Simulation summary

| formula | symmetry | system | theory | remark | fault energy per unit area [mJ/m²] |
|---|---|---|---|---|---|
| osmium (Os) | P63/mmc | I1-type BSF on (0001) | PBEsol on r2SCAN geometries | not checked against measurements | 410 |